{"compound": "monoclinic Al4Ta11", "space_group": "#10", "system": "dilute limit of Fe doping", "method": "r²SCAN", "E_sol(Fe_Ta) [eV]": -0.28, "enthalpy of solution of Fe substituting for Ta at the solubility limit [eV]": -0.10, "ΔV per Fe-for-Ta substitution [Å³]": -8.4}